DFT results

Within r2SCAN, RhNbO4 in Cmmm, orthorhombic is found to have a rhodium 4d occupation number per atom of 7.2, a centre of gravity of the occupied Rh 4d states with respect to the Fermi energy of -2.81 eV, a niobium 4d occupation number per atom of 2.5, a centre of gravity of the occupied Nb 4d states with respect to the Fermi energy of -5.76 eV, an oxygen 2p occupation number per atom of 4.8 and a centre of gravity of the occupied O 2p states with respect to the Fermi energy of -4.83 eV.
Within r2SCAN+rVV10, Y6Te3SeS2 in C2/m, monoclinic is found to have a ħω_p of 2.57 eV, a root-mean-square Fermi velocity of 4.66 ×10⁵ m/s, a ρλ of 37.0 ×10⁻¹⁶ Ω m², a smallest principal plasma frequency of 1.24 eV, an ω_p,max of 3.06 eV and a ρ_0λ along the best axis of 26.3 ×10⁻¹⁶ Ω m².
La2Cu2In3 in C2/m was studied in r2SCAN, where its volume-normalized absorption cross section of a small nanosphere in water (400–700 nm) equals 17 μm²/μm³ and its volume-normalized absorption cross section of a small nanosphere in water (700–1350 nm) equals 4.6 μm²/μm³.
KNa2AgO2 in Pnnm, orthorhombic was studied in HSE06, where its calculated direct gap E_g^dir equals 3.25 eV and its calculated fundamental gap including spin–orbit effects equals 3.15 eV.
Within HSE06, CsBaCuF6 in C2/m is found to have a calculated energy gap of 3.06 eV.
Cs2AgVBr6 in Fm-3m, cubic was studied in HSE06, where its calculated energy gap equals 2.51 eV.
Within r2SCAN+rVV10, CsGdCrS3 in Cmcm, orthorhombic is found to have a m_h* (∥ c) of 1.2 m₀, a hole effective mass along [100] of 37 m₀ and an effective mass of holes in the b direction of 43 m₀.
Zr6FeTe2 in P-62m, hexagonal was studied in r2SCAN, where its maximum local spin magnetic moment μ_spin within a sphere equals 1.77 μB.
Within r2SCAN with spin–orbit coupling, C24H22Cl2N4O6 in P-1 is found to have a VB spin splitting of 0.00 meV, a spin-splitting coefficient α_VB of 0.00 eV Å, a spin-orbit-induced spin splitting in the conduction band of 0.00 meV and a linear spin-splitting coefficient of the conduction band of 0.00 eV Å.
Within r2SCAN, TlAg2RhF8 in P2/m is found to have a conduction-band density-of-states effective mass of 1.0 m₀, an effective DOS N_c (T = 300 K) of 2.5e+19 cm^-3, an E_CB2 − E_CB1 of 1.54 eV, an effective hole mass of 3.2 m₀, a hole DOS mass m_dh of 5.8 m₀ and a 300 K effective density of valence-band states N_V of 3.5e+20 cm^-3.
Within r2SCAN, Sc3NiPd2Sn3 in P-62m, hexagonal is found to have an elastic modulus c11 of 200 GPa, an elastic modulus c12 of 78.3 GPa, an elastic modulus c13 of 84.8 GPa, an elastic modulus c33 of 146 GPa and an elastic modulus c44 of 68.9 GPa.
Within r2SCAN, Zr12Al3Sb in Pmmm, orthorhombic is found to have a formation energy of -0.31 eV/atom.
Na2UHf2Te6 in C2/m was studied in r2SCAN+rVV10, where its formation energy equals -1.03 eV/atom.
Within r2SCAN+U, MnBPO4(OH)2 in P3221 is found to have a formation energy relative to the convex hull of 0.0 meV atom⁻¹ and a ρ of 3.03 g/cc.
Na2PmAcTe4 in P2/m, monoclinic was studied in HSE06 (remark: 4f levels left out), where its calculated direct gap E_g^dir equals 2.02 eV, its calculated fundamental gap including spin–orbit effects equals 1.73 eV and its calculated SOC-corrected minimum direct gap equals 1.75 eV.
Ta6MnRu in I4/mmm, tetragonal was studied in r2SCAN, where its hyperbolic window width equals 0.00 eV and its mean ε2 over 800–2500 nm (interband only, no Drude term) equals 36.
Within r2SCAN, Mg3Ni2AuIn3 in P-62m, hexagonal is found to have a Fermi-level density of states of 0.26 per eV per atom.
Hf2ZrBi in P4/mmm, tetragonal was studied in r2SCAN, where its volume equals 22.9 Å³/atom.
C11H17N5O5 in C2 was studied in r2SCAN+rVV10, where its ⟨V_Bader⟩(C) equals 7.4 Å3, its ⟨V_Bader⟩(H) equals 4.9 Å3, its ⟨V_Bader⟩(O) equals 15.9 Å3 and its ⟨V_Bader⟩(N) equals 14.5 Å3.
Within r2SCAN, SrAgIn3 in I4mm, tetragonal is found to have a Sr 4d partial density of states at the Fermi level per eV per Sr atom of 0.36, an Ag 4d partial density of states at the Fermi level per eV per Ag atom of 0.051, an In 5s partial density of states at the Fermi level per eV per In atom of 0.059 and an In 5p partial density of states at the Fermi level per eV per In atom of 0.39.
Within HSE06, Ca2YbTe3 in P-3m1, trigonal is found to have a calculated direct gap E_g^dir of 1.76 eV, a calculated fundamental gap including spin–orbit effects of 1.08 eV and a calculated SOC-corrected minimum direct gap of 1.16 eV.
BaNiPdSb2 in I-4m2, tetragonal was studied in r2SCAN, where its barium 5p occupation number per atom equals 6.0, its centre of gravity of the occupied Ba 5p states with respect to the Fermi energy equals -13.59 eV, its nickel 3d occupation number per atom equals 9.0, its centre of gravity of the occupied Ni 3d states with respect to the Fermi energy equals -1.46 eV, its palladium 4d occupation number per atom equals 9.4 and its centre of gravity of the occupied Pd 4d states with respect to the Fermi energy equals -3.39 eV.
Ac3VN5 in I4/mcm, tetragonal was studied in r2SCAN, where its local magnetic moment on V equals -0.04 μB.
Zr6PtSn2 in P-62m was studied in r2SCAN, where its ⟨V_Bader⟩(Zr) equals 18.2 Å3, its ⟨V_Bader⟩(Pt) equals 28.7 Å3 and its ⟨V_Bader⟩(Sn) equals 30.7 Å3.